At the r2SCAN+D3(BJ) level, Ga4TeSe3 (Cm) shows an average volume per atom of 26.0 Å3/atom.
According to PBEsol, GaAlN2 (No. 8) has an average volume per atom of 10.9 Å3/atom.